DFT results

[transition-state theory on r2SCAN+rVV10] TiN(111), with a full layer of O in the places of the next N, and H on one O in three, carrying the product of Ru(chd)(CO)3 → Ru(chd)(CO)2* + CO, reaction Ru(chd)(CO)2* + H2 → Ru(chd)(CO)2(H2) (which leaves the surface), A = 0.93 nm², P = 10 Pa (remark: not checked against measurements): common logarithm of k_des in s⁻¹ for the volatile product at 250 °C = 11.0, log10 of the probability of reaction per gas-surface collision at 250 °C = -6.4
[r2SCAN+rVV10] a-Al2O3 at 7.2 OH nm⁻² with surface-bound O-Co(CO)2* from the CpCo(CO)2 + O-H* ligand-exchange step with cyclopentadiene elimination, reaction Co(CO)2* + H2 → CoH(CO)2* + H* (with that H on an atom that held the fragment), A = 1.11 nm² per cell (remark: one patch of a glass that a learned potential made; the slab has a lower form): Bader net atomic charge of the reacting O at the saddle point = -1.59 e, Bader net atomic charge of the reacting Co at the saddle point = 0.83 e